Computed values

ZnAs4 in #14 / r2SCAN / solar absorptance of an opaque sample 57 % / light transmittance τv of a 10 nm layer 25 % / spectral extent of optical hyperbolicity 0.00 eV / avg. Im ε_inter for λ from 800 to 2500 nm 4.4
SrAuAs in #194 / r2SCAN / solar absorptance of an opaque sample 60 % / light transmittance τv of a 10 nm layer 24 % / spectral extent of optical hyperbolicity 0.00 eV / avg. Im ε_inter for λ from 800 to 2500 nm 8.8
CaPtP in #198 / r2SCAN / solar absorptance of an opaque sample 53 % / light transmittance τv of a 10 nm layer 32 % / avg. Im ε_inter for λ from 800 to 2500 nm 27
zincblende GaBi / r²SCAN+rVV10 / solar absorptance of an opaque sample 54 % / light transmittance τv of a 10 nm layer 34 % / avg. Im ε_inter for λ from 800 to 2500 nm 18